HSE gives LaTi₂AlC (P4/mmm) (remark: doubtful: the cell and its end members may not have kept one structure) an excess enthalpy over a mechanical mixture of Pm-3m Ti₃AlC and Pm-3m La₃AlC of 388.6 meV/atom.